Calculated properties

| Compound | Space group | System | Functional | Remark | Average DOS within approximately ±0.2 eV of the Fermi level [states/eV per atom] |
|---|---|---|---|---|---|
| Cs | - | (110) film, about 8 Å thick | PBE+SOC | - | 0.847 |
| PdAuSn8 | C222 | - | DFT (PBE) | doubtful | 0.405 |